First-principles data

1. Sb4SSeTe4 in Pm: HSE06+D3(BJ) computed band gap 0.73 eV